harmonic transition-state theory on rev-vdW-DF2 run on surface dissociation of adsorbed P2 to 2 adsorbed P atoms on the aluminum-terminated (110) facet of Al3Ta (remark: this method missed its lab check on barriers; the barrier may be too low, as DFT didn't follow the whole path) finished: log10(kf/s⁻¹) at 200 °C = 1.5, log10(kf/s⁻¹) at 300 °C = 3.5, log10(kf/s⁻¹) at 400 °C = 5.0, log10 of the reverse reaction rate per site in s⁻¹ at unit coverages and 300 °C = 5.4
harmonic transition-state theory on RPBE//rev-vdW-DF2 run on Al(CH3)2* + MoO2Br2* → Al(CH3)2Br* + MoO2Br* on Mo(111) (remark: the barrier may be too low, as DFT didn't follow the whole path) finished: log10 k_fwd (s⁻¹ per site, unit coverages) at 200 °C = 5.7, log10 k_fwd (s⁻¹ per site, unit coverages) at 300 °C = 6.9, log10 k_fwd (s⁻¹ per site, unit coverages) at 400 °C = 7.7, log10 of the reverse reaction rate per site in s⁻¹ at unit coverages and 300 °C = 2.8
harmonic transition-state theory on optB88-vdW//rev-vdW-DF2 run on RhCl3* + H* → RhCl2* + HCl* on Rh(111) (remark: the same calculation in rev-vdW-DF2 missed its lab check on barriers; only an estimate, as no saddle converged) finished: log10 k_fwd (s⁻¹ per site, unit coverages) at 200 °C = 0.6, log10 k_fwd (s⁻¹ per site, unit coverages) at 300 °C = 2.9, log10 k_fwd (s⁻¹ per site, unit coverages) at 400 °C = 4.6, log10 of the reverse reaction rate per site in s⁻¹ at unit coverages and 300 °C = 12.1
harmonic transition-state theory on RPBE//rev-vdW-DF2 run on bond scission of adsorbed AlH3Cl that gives AlH3* and Cl* on tungsten (110) finished: log10(kf/s⁻¹) at 200 °C = 5.8, log10(kf/s⁻¹) at 300 °C = 7.1, log10(kf/s⁻¹) at 400 °C = 7.9, log10 of the reverse reaction rate per site in s⁻¹ at unit coverages and 300 °C = 9.2
harmonic transition-state theory on r²SCAN+rVV10//rev-vdW-DF2 run on surface dissociation step CH3NH* + * → CH3N* + H* on Co/Si-terminated CoSi(100) (remark: the same calculation in rev-vdW-DF2 missed its lab check on barriers; the slab's lower magnetic state isn't used) finished: log10(kf/s⁻¹) at 200 °C = -1.2, log10(kf/s⁻¹) at 300 °C = 1.3, log10(kf/s⁻¹) at 400 °C = 3.2, log10 of the reverse reaction rate per site in s⁻¹ at unit coverages and 300 °C = 5.0
harmonic transition-state theory on r²SCAN+rVV10//rev-vdW-DF2 run on bond scission of adsorbed CH3N(CH2)CH2CN(CH3)CH3 that gives CH3N(CH)CH2CN(CH3)CH3* and H* on cobalt (0001) (remark: the same calculation in rev-vdW-DF2 missed its lab check on barriers) finished: log10(kf/s⁻¹) at 200 °C = 8.5, log10(kf/s⁻¹) at 300 °C = 9.2, log10(kf/s⁻¹) at 400 °C = 9.8, log10 of the reverse reaction rate per site in s⁻¹ at unit coverages and 300 °C = 7.4
harmonic transition-state theory on RPBE//rev-vdW-DF2 run on the reaction CH2C(C)C(CH)CH2* → CH2C(C)C(C)CH2* + H* on Ru(10-15) finished: log10(kf/s⁻¹) at 200 °C = 9.8, log10(kf/s⁻¹) at 300 °C = 10.5, log10(kf/s⁻¹) at 400 °C = 10.9, log10 of the reverse reaction rate per site in s⁻¹ at unit coverages and 300 °C = 5.7
harmonic transition-state theory on r²SCAN+rVV10//rev-vdW-DF2 run on the reaction AlHCl* → AlH* + Cl* on Al-terminated Al3Ti(110) (remark: the same calculation in rev-vdW-DF2 missed its lab check on barriers) finished: log10(kf/s⁻¹) at 200 °C = 8.8, log10(kf/s⁻¹) at 300 °C = 9.5, log10(kf/s⁻¹) at 400 °C = 10.0, log10 of the reverse reaction rate per site in s⁻¹ at unit coverages and 300 °C = 12.0
harmonic transition-state theory on optB88-vdW//rev-vdW-DF2 run on the reaction Ni(CH2CHCH2)(Cp)* + H* → Ni(Cp)* + CH3CHCH2* on Ni(111) (remark: the same calculation in rev-vdW-DF2 missed its lab check on barriers; the path may rise further; a much lower path may exist; only an estimate, as no saddle converged) finished: log10 k_fwd (s⁻¹ per site, unit coverages) at 200 °C = -0.5, log10 k_fwd (s⁻¹ per site, unit coverages) at 300 °C = 1.7, log10 k_fwd (s⁻¹ per site, unit coverages) at 400 °C = 3.3, log10 of the reverse reaction rate per site in s⁻¹ at unit coverages and 300 °C = -9.4
harmonic transition-state theory on rev-vdW-DF2 run on CH2CHCH2* dissociation to CH2CHCH* + H* on Si-terminated RhSi(011), a MnP-type structure indexed with b < a < c (remark: this method missed its lab check on barriers) finished: log10(kf/s⁻¹) at 200 °C = 3.6, log10(kf/s⁻¹) at 300 °C = 5.2, log10(kf/s⁻¹) at 400 °C = 6.3, log10 of the reverse reaction rate per site in s⁻¹ at unit coverages and 300 °C = 6.1
harmonic transition-state theory on r²SCAN+rVV10//rev-vdW-DF2 run on reaction AlCpCl* → Al(Cp)* + Cl* on Al/Sc-terminated Al3Sc(111) (remark: the same calculation in rev-vdW-DF2 missed its lab check on barriers) finished: log10(kf/s⁻¹) at 200 °C = 11.1, log10(kf/s⁻¹) at 300 °C = 11.4, log10(kf/s⁻¹) at 400 °C = 11.6, log10 of the reverse reaction rate per site in s⁻¹ at unit coverages and 300 °C = 9.4
harmonic transition-state theory on RPBE//rev-vdW-DF2 run on the reaction CH3C(C)CH* → CH3C(C)C* + H* on Ir(111) finished: log10(kf/s⁻¹) at 200 °C = 4.6, log10(kf/s⁻¹) at 300 °C = 6.1, log10(kf/s⁻¹) at 400 °C = 7.1, log10 of the reverse reaction rate per site in s⁻¹ at unit coverages and 300 °C = 8.4